The reaction O-H* + MoO2Cl2 → O-MoO2Cl* + HCl at a full inhibitor layer of aniline (bound by aniline + OH* → C6H6N* + H2O; 2.3 per nm²), less one molecule per cell, on hydroxylated m-ZrO2(-111) slab carrying 4.5 bridging OH per nm² (at a gas pressure of 10 Pa, in a 1.33 nm² simulation cell) was studied in transition-state theory on HSE06-D3(BJ)//r²SCAN+rVV10 (remark: not checked against measurements; no saddle was found; the products lie above the transition state; with estimated vibrations), where its lg(r_net / s⁻¹) per site, competing pathways excluded, T = 250 °C equals 4.1, its lg(r_net / s⁻¹) per site, competing pathways excluded, T = 400 °C equals 4.2 and its lg(r_net / s⁻¹) per site, competing pathways excluded, T = 550 °C equals 4.1. Within transition-state theory on HSE06-D3(BJ)//r²SCAN+rVV10, the reaction O-H* + Ru(acac)2(CO)2 → O-Ru(acac)(CO)2* + Hacac (Ru(acac)2(CO)2 = bis(acetylacetonato)dicarbonylruthenium) at a full inhibitor layer of (dimethylamino)trimethylsilane (bound by SiMe3(NMe2) + H* → SiC3H9* + C2H7N; 2.8 per nm²), less one molecule per cell, on amorphous SiO2 film surface with an areal OH density of 4.1/nm² (at a gas pressure of 10 Pa, in a 1.45 nm² simulation cell) (remark: not checked against measurements; crowded by its periodic images; from a constrained structure, not a true saddle; one patch of a glass that a learned potential made; the slab has a lower form; the top may be a constrained point on the way into the layer; with estimated vibrations) is found to have a lg(r_net / s⁻¹) per site, competing pathways excluded, T = 150 °C of -14.7, a lg(r_net / s⁻¹) per site, competing pathways excluded, T = 250 °C of -12.7 and a lg(r_net / s⁻¹) per site, competing pathways excluded, T = 350 °C of -11.2. Within transition-state theory on rev-vdW-DF2//r²SCAN+rVV10, the reaction N-H* + Mo(MeCp)(CO)2(NO) → N-Mo(CO)2(NO)* + MeCpH (Mo(MeCp)(CO)2(NO) = dicarbonyl(methylcyclopentadienyl)(nitrosyl)molybdenum) at a full inhibitor layer of acetylacetone (enol) (bound by Hacac + NH2* → C5H7O2* + NH3; 3.4 per nm²) on amorphous Si3N4 with 4.3 NH2 and 4.3 NH per nm² (1.16 nm² cell, gas at 10 Pa) (remark: not checked against measurements; from a constrained structure, not a true saddle; its edge-sharing tetrahedra may be unusually reactive; one patch of a glass that a learned potential made; the final products' energy is unknown; the slab has a lower form; with estimated vibrations) is found to have a lg(r_net / s⁻¹) per site, competing pathways excluded, T = 150 °C of -65.1, a lg(r_net / s⁻¹) per site, competing pathways excluded, T = 250 °C of -53.1 and a lg(r_net / s⁻¹) per site, competing pathways excluded, T = 350 °C of -44.9. Within transition-state theory on HSE06-D3(BJ)//r²SCAN+rVV10, the reaction O-H* + MoCl5 → O-MoCl4* + HCl at a full inhibitor layer of acetylacetone (enol) (bound by Hacac + OH* → C5H7O2* + H2O; 2.0 per nm²) on amorphous TiO2 film surface with an areal OH density of 4.1/nm² (at a gas pressure of 10 Pa, in a 1.46 nm² simulation cell) (remark: not checked against measurements; one patch of a glass that a learned potential made; with estimated vibrations) is found to have a lg(r_net / s⁻¹) per site, competing pathways excluded, T = 250 °C of 4.1, a lg(r_net / s⁻¹) per site, competing pathways excluded, T = 400 °C of 4.0 and a lg(r_net / s⁻¹) per site, competing pathways excluded, T = 550 °C of 3.6. Within transition-state theory on r²SCAN+rVV10, the reaction Mo(CO)6 → Mo(CO)6* (between the inhibitors) at a full inhibitor layer of isopropanol (bound by iPrOH → C3H7O* + ½ H2; 4.0 per nm²) on W(110) (clean surface) (at a gas pressure of 10 Pa, in a 1.48 nm² simulation cell) (remark: not checked against measurements; from a constrained structure, not a true saddle; the inhibitors move aside, over an unknown barrier; the top may be a constrained point on the way into the layer; with estimated vibrations) is found to have a lg(r_net / s⁻¹) per site, competing pathways excluded, T = 150 °C of -11.2, a lg(r_net / s⁻¹) per site, competing pathways excluded, T = 250 °C of -9.5 and a lg(r_net / s⁻¹) per site, competing pathways excluded, T = 350 °C of -8.3. Within transition-state theory on rev-vdW-DF2//r²SCAN+rVV10, the reaction Ru(dmbd)(CO)3 → Ru(dmbd)(CO)2* + CO* (Ru(dmbd)(CO)3 = tricarbonyl(2,3-dimethylbutadiene)ruthenium) at a full inhibitor layer of butanal (bound by butanal → C4H7O* + ½ H2; 5.6 per nm²) on clean TiN(100) (at a gas pressure of 10 Pa, in a 1.78 nm² simulation cell) (remark: not checked against measurements; a higher saddle may lie on the way; from a constrained structure, not a true saddle; the inhibitors move aside, over an unknown barrier; the product can fall back, so it assumes a further step that takes 1 s; the true top may be higher; with estimated vibrations) is found to have a lg(r_net / s⁻¹) per site, competing pathways excluded, T = 150 °C of -44.7, a lg(r_net / s⁻¹) per site, competing pathways excluded, T = 250 °C of -39.3 and a lg(r_net / s⁻¹) per site, competing pathways excluded, T = 350 °C of -35.6. Within transition-state theory on r²SCAN+rVV10, the reaction BuNH2 → C4H10N* + H* (by N-H scission; BuNH2 = butylamine) on amorphous Al2O3 film surface with an areal OH density of 7.2/nm² (at a gas pressure of 10 Pa, in a 1.11 nm² simulation cell) (remark: this method missed its lab check on sticking probabilities; one patch of a glass that a learned potential made; the product can fall back, so it assumes a further step that takes 1 s; the slab has a lower form; with estimated vibrations) is found to have a lg(r_net / s⁻¹) per site, competing pathways excluded, T = 150 °C of -15.1, a lg(r_net / s⁻¹) per site, competing pathways excluded, T = 250 °C of -12.3, a lg(r_net / s⁻¹) per site, competing pathways excluded, T = 350 °C of -11.8 and a lg(r_net / s⁻¹) per site, competing pathways excluded, T = 450 °C of -12.2. The reaction ethanedithiol → C2H5S2* + H* (by S-H scission; ethanedithiol = 1,2-ethanedithiol) on Cu(111) (clean surface) (at a gas pressure of 10 Pa, in a 0.88 nm² simulation cell) was studied in transition-state theory on optB88-vdW//r²SCAN+rVV10 (remark: r2SCAN+rVV10 missed its lab check on sticking probabilities; assumes that the H is carried off), where its lg(r_net / s⁻¹) per site, competing pathways excluded, T = 150 °C equals 4.4, its lg(r_net / s⁻¹) per site, competing pathways excluded, T = 250 °C equals 4.4, its lg(r_net / s⁻¹) per site, competing pathways excluded, T = 350 °C equals 4.2 and its lg(r_net / s⁻¹) per site, competing pathways excluded, T = 450 °C equals 3.9.